According to DFT (r2SCAN), interstitial H in hafnium zirconate [Pc, monoclinic] (polar orthorhombic phase, Hf and Zr in alternate (001) planes, charge +1, atom: O with 1 H at 0.98 Å, 2 Hf at 2.16 to 2.26 Å and 1 Zr at 2.35 Å, 1.0 Å from the defect) has an O Bader charge q (ground state) of -1.36 e and a change in O Bader charge relative to the perfect crystal of -0.04 e.
At the r2SCAN-D4/SMD//B3LYP-D4 level, NH3 attack on cluster-modeled low-k organosilicate (Si(OSiH3)2(CH3)-OSiH3) in water with Si-O bond rupture (microsolvated by 3 extra waters, 1 mol/L etchant, associative route) (remark: this method missed its lab check) shows a Gibbs energy of activation at 25 °C taken as the largest increase from the reactants or any preceding minimum of 129.1 kJ mol⁻¹ and a log10(k_Eyring/s⁻¹) per bond at 25 °C with 1 mol/L etchant of -9.8.
According to HSE06 on r2SCAN geometries, an In atom (neighbours O at 2.07, 2.10, 2.13, 2.19, 2.20 and 2.30 Å; nearest metal In at 3.17 Å; 2.67 Å from the defect) at interstitial H (charge 0; as H on metal; nearest metals Ga at 1.9 Å, Ga at 2.5 Å, In at 2.7 Å, Ga at 2.7 Å and In at 2.7 Å) in amorphous ternary oxide containing indium and gallium in a mole ratio of 1 to 1 (remark: a learned potential made the glass; this method's Ga and In couplings were 30 to 70% too small in two measured radicals; the isotropic part lacks core polarization; this form is never the stable one in HSE06) has a ¹¹⁵In isotropic hyperfine coupling constant of -54.1 MHz, a smallest-magnitude principal value of the ¹¹⁵In hyperfine tensor of -53.4 MHz, a ¹¹⁵In hyperfine coupling tensor principal component (intermediate in magnitude) of -54.2 MHz and a principal hyperfine parameter A_ii of ¹¹⁵In (largest in magnitude) of -54.8 MHz.
According to CCSD(T)//PBE0-D3(BJ), the gas-phase reaction Ir(MeCp)(chd) → Ir(MeCp) + chd (chd: 1,3-cyclohexadiene) (remark: not checked against measurements) has a bond strength as the dissociation enthalpy at T = 298 K of 473.0 kJ mol⁻¹.
According to CCSD(T)//PBE0-D3(BJ), the gas-phase reaction GeH2Br2 → GeHBr2 + H has a bond strength as the dissociation enthalpy at T = 298 K of 336.9 kJ mol⁻¹.
According to r2SCAN+rVV10//rev-vdW-DF2, Ni(CO)2/δ-Ni2Si(100) (Ni-terminated, axes b < a < c) (remark: the same calculation in rev-vdW-DF2 missed its lab check) has a ΔE_form (ref. Ni(s), CH4(g), H2O(g), H2(g)) of 2.61 eV.
At the TASK on r2SCAN geometries level, Se-substituted InGaZnO4 (R3m, 2.78% of the O sublattice, 1.4×10²¹ cm⁻³) (crystal with Ga and Zn in separate layers, periodic array of neutral dopants, site beside 1 Ga and 3 Zn, at the undoped r2SCAN lattice, site symmetry m, no spin-orbit coupling) (remark: not checked against measurements; another form is close in energy, and other methods may prefer it; the valence band edge is ill-defined) shows a calculated center of gravity of the in-gap impurity band relative to the valence-band maximum of 0.27 eV, a calculated minimum energy E_min of the impurity-derived gap states (vs. VBM) of 0.03 eV, a calculated in-gap impurity band top (VBM = 0) of 0.49 eV, an occupied fraction of the impurity-derived gap states of 100 %, a Se contribution to the impurity band in the band gap of 32 % and a weight on the first coordination shell of Se of the impurity band (IB) within the bandgap of 19 %.
According to r2SCAN+rVV10, an N atom (bonded to H and 2 C, and to Ru of the surface) of intact adsorbed HNMe2 on Ru(0001)-p(2×2)-O (θ = 1/4, hcp sites) (surface coverage 0.99 nm⁻²) has a N–H bond length of 1.02 Å, a N–C bond length of 1.48 Å, an adsorbate–substrate bond distance d(N–Ru) of 2.29 Å and a vertical distance above the highest heavy atom of the adsorbate-free surface of 1.1 Å.
At the B2GP-PLYP-D3(BJ)//ωB97X-D3(BJ) level, the gas-phase dissociative electron attachment e⁻ + B(OMe)2 → B(OMe) + OCH3⁻ (remark: not checked against measurements) shows a thermochemical threshold E_th(0 K) of 2.18 eV.
According to hybrid DFT (HSE06), substitutional P on the Si site next to interstitial H in beta-trisilicon tetranitride [P63/m, hexagonal] (charge -1, spin 1/2, about C1 symmetry, nucleus: Si with 4 N at 1.74 to 1.75 Å, 3.0 Å from the atom with the most spin) (remark: this charge is never the stable one; the isotropic part lacks core polarization) has a ²⁹Si HFC A_xx (principal value of smallest magnitude) of -31.4 MHz, a ²⁹Si A-tensor principal component of second-largest magnitude of -31.8 MHz and a largest-magnitude principal value of the ²⁹Si hyperfine tensor of -36.6 MHz.
According to DD-PBE0 on HSE06 geometries, an O interstitial next to an O interstitial in beta-gallium sesquioxide [C2/m, monoclinic] (charge -1, spin 1/2, about Ci symmetry, nucleus: Ga with 5 O at 1.84 to 1.98 Å, 1.97 Å from the atom with the most spin, mean of 2 alike) (remark: this charge is never the stable one; the isotropic part lacks core polarization) has a gallium-69 contact hyperfine constant of -33.2 MHz and an axial hyperfine coupling constant b of ⁶⁹Ga (with A∥ = a + 2b) of -0.67 MHz.
According to r2SCAN-D4/SMD//B3LYP-D4, NH3-induced cleavage of the Si–H bond in a Si(OSiH3)3-H cluster representing native silicon oxide in water (microsolvated by 3 extra waters, 1 mol/L etchant, associative route) (remark: this method missed its lab check; the change with temperature is unreliable) has a log10(k_Eyring/s⁻¹) per bond at 80 °C with 1 mol/L etchant of -5.5.
According to LAK on r2SCAN geometries, an O atom (bonded to 2 In and 2 Zn at 1.99 to 2.18 Å) in amorphous In-Ga-Zn oxide (In:Ga:Zn = 2:1:2) (defect-free, quenched sample 1) (remark: such values missed their lab check; a learned potential made the glass) has a nuclear quadrupole coupling constant C_Q of ¹⁷O of -1.99 MHz.
According to DFT (r2SCAN), interstitial N in bixbyite diindium trioxide [Ia-3, cubic] (charge 0, C1 symmetry, local vibrational mode: the highest of 3, mainly a stretch of O-N) (remark: its lab check passed, but had no case like this) has a Δω_harm (¹⁴N → ¹⁵N at the defect N) of -19.3 1/cm and a harmonic isotopic shift on replacing ¹⁶O with ¹⁸O at a site 1.35 Å from the defect's N of -32.4 1/cm.
At the r2SCAN+rVV10 level, the reaction Si-N + NH3 → Si-NH2 + H-N of one molecule with one Si-N bond in amorphous Hf2Si2O5N2 (at one 1.7 Å bond picked as typical, with the attacked Si bonded to 2 O and 2 N, and the leaving N to 3 Si at angles of 122° and 123° to the bond) (remark: a learned potential made the glass; other bonds change too; the attacked bond doesn't fully break) shows a ZPE correction to the reaction energy (from the gas-phase molecule and pristine glass) of 0.11 eV.
According to optB88-vdW//rev-vdW-DF2, the reaction Ta((CH3)3CN)(N(CH3)2)2(NH3)* → Ta((CH3)3CN)(N(CH3)2)(NH3)* + N(CH3)2* on N-terminated ε-TaN(10-11) (remark: this method puts whole depositions too far uphill) has a reaction energy relative to isolated adsorbed species, without coadsorbate interactions of -0.97 eV.
At the ωB97M-V//PBE0-D3(BJ) level, the gas-phase reaction TiCl3(OSiH3) → TiCl2(OSiH3) + Cl shows a bond strength as the dissociation enthalpy at T = 298 K of 366.3 kJ mol⁻¹, a Gibbs energy change on reaction at 298 K and 1 bar of 319 kJ mol⁻¹, a Gibbs energy change on reaction at 500 K and 1 bar of 287 kJ mol⁻¹ and a Gibbs energy change on reaction at 700 K and 1 bar of 255 kJ mol⁻¹.
At the rev-vdW-DF2 on r2SCAN+rVV10 geometries level, one Mo atom on free-standing pristine monolayer GaS (remark: not checked against measurements; the top is a crossing of two electronic states; a trap on the path costs more to leave; the highest hop lies on one face, not in the crossing; assumes that the spin changes freely) shows a trans-sheet penetration energy barrier measured from the as-landed position of 0.16 eV.
At the LAK on r2SCAN geometries level, an O atom (bonded to 1 In, 1 Ga and 2 Zn; 3.54 Å from the defect) at interstitial H (charge +1; as a hydroxyl; nearest metals In at 2.6 Å, In at 2.6 Å, Ga at 2.8 Å, Zn at 3.1 Å and In at 3.1 Å) in a-InGaZnO4 at a low density of 5.53 g/cm³ (remark: such values missed their lab check; a learned potential made the glass; includes a lasting rearrangement of the glass) shows a nuclear quadrupole coupling constant C_Q of ¹⁷O of 2.56 MHz.
At the r2SCAN+rVV10 level, the removal of one surface atom as PtH(g) on initially bare Pt(111), after adsorbing 1.2 H per nm² (0.80 nm² cell) (remark: not checked against measurements; an upper bound; r2SCAN+rVV10's magnetism here may be an artefact) shows a lowest removal energy found among the sites, with any ligands supplied by the surface of 6.64 eV.
According to optB88-vdW//r2SCAN+rVV10, the reaction CH3S* + H2 → MeSH + H* at a full inhibitor layer of methanethiol (bound by MeSH → CH3S* + ½ H2; 6.1 per nm²) on bare copper(111) (1.48 nm² supercell) (remark: r2SCAN+rVV10 missed its lab check on layers' densities and losses; a higher saddle may lie on the way) has an activation barrier relative to the adsorbed state of 1.08 eV and an E_TS relative to the separated reactants of 1.01 eV.
According to hybrid DFT (HSE06), N on O's site in amorphous In-Zn oxide (In:Zn = 1:2) (at an O site originally bonded to Zn at 1.96 Å, Zn at 2.03 Å, In at 2.06 Å, In at 2.46 Å) (remark: a learned potential made the glass; not checked against measurements, and a related check on crystals missed; one site in one model) has an energy of reaction of ½N2 with the oxygen vacancy of charge 0 to give a filled site of charge -1 (Fermi level at the bottom of the conduction band, negative if energetically favourable) of 1.52 eV and an energy of reaction of ½N2 with the oxygen vacancy of charge +2 to give a filled site of charge -1 (Fermi level at the bottom of the conduction band, negative if energetically favourable) of -0.40 eV.
At the ωB97M-V/SMD//B3LYP-D4 with no outer waters level, [Ce(C2H3O2)(H2O)7]²⁺(aq) (tricapped trigonal prismatic, doublet, ligand bound by 2 carboxyl O; ligand, in any protonation state: acetate) shows a partial charge on Ce from IAO population analysis of 1.47 e, an intrinsic atomic orbital charge on the acetate ligand of -0.59 e, an average intrinsic atomic orbital (IAO) charge per coordinated water molecule of 0.16 e, a most positive H atomic charge (IAO) of 0.428 e and a Ce spin population of 1.01.
According to PBE0-D3(BJ)//ωB97X-D3(BJ), the gas-phase dissociation SbFCl → SbF + Cl (remark: not checked against measurements) has a bond dissociation energy at 0 K of 3.36 eV.
According to scalar-relativistic r2SCAN, an isolated system of one neutral hydrogen atom and one neutral osmium atom (lowest electronic state found, unrestricted calculation) has a N↑ − N↓ at 1.3 Å separation of 3.
At the ωB97M-V//ωB97X-D3(BJ) level, the gas-phase protolysis RuCp2 + CH3OH → Ru(CH3O)Cp + CpH (remark: this method missed its lab check on activation energies; the saddle lies below the separated products) shows a ΔH‡(298 K) relative to separated reactants on the singlet surface of 204.0 kJ mol⁻¹.
At the LAK ΔSCF on r2SCAN geometries level, an O atom (of a hydroxyl; neighbours Ga at 2.00 Å (which has 6 O), In at 2.18 Å (6 O), In at 2.51 Å (6 O); H at 0.993 Å; 0.99 Å from the defect) at interstitial H (charge +1; as a hydroxyl; nearest metals Ga at 2.4 Å, In at 2.6 Å, In at 2.6 Å, In at 2.9 Å and Ga at 3.2 Å) in amorphous mixed oxide of indium, gallium and zinc in the atomic proportions 4:1:1 (remark: a learned potential made the glass; without the cell's charged background, about 0.2 eV higher per unit of positive charge) shows an O 1s XPS binding energy shift vs. the mean over O atoms in the defect-free film of 1.55 eV.
According to DFT (LDA), wurtzite Al0.75Sc0.25N doped with 16.7% Gd on the cation sites (relaxed lattice parameters and positions (zero stress), one Al28Sc12Gd8N48 SQS, no configurational averaging) (remark: the same calculation in r2SCAN+rVV10 missed its lab check) has an ε∞ (E ⊥ c) of 5.83 and an optical dielectric constant along the c-axis of 6.04.
According to HSE06-D3(BJ)//r2SCAN+rVV10, the reaction O-H* + Zr(NMe2)4 → O-Zr(NMe2)3* + HNMe2 (first ligand exchange) on monoclinic ZrO2(001) ALD starting surface with 7.5 bridging hydroxyls (OH) per nm² (1.07 nm² surface cell) (remark: not checked against measurements; other bonds change too) has a net reaction energy including product desorption, from separated reactants to separated products of -3.01 eV and a product-complex energy relative to the separated reactants (products adsorbed, not yet desorbed) of -3.03 eV.
At the rev-vdW-DF2 level, the reaction Ru(Me-amd)2(CO)* → Ru(Me-amd)2* + CO* on Al-terminated RuAl(100) (Me-amd: N,N'-dimethylacetamidinate) (remark: this method missed its lab check) shows an activation energy from the adsorbed reactant of 1.79 eV.
According to RPBE//rev-vdW-DF2, the reaction EtCpH* → (EtCp)* + H* on Ru/Si-terminated CsCl-type RuSi(110) (EtCpH: 1-ethylcyclopentadiene) has an E_TS − E(gas-phase reactant) of 1.10 eV.
At the r2SCAN on HSE06 geometries level, Zn on Si's site next to a vacancy of Si in diamond cubic Si [Fd-3m] (charge -2, spin 1, about C3v symmetry, nucleus: Si with 3 Si at 2.37 Å, with the most spin, mean of 3 alike) shows a spin density integrated over the atom's Voronoi cell of 0.349 electrons.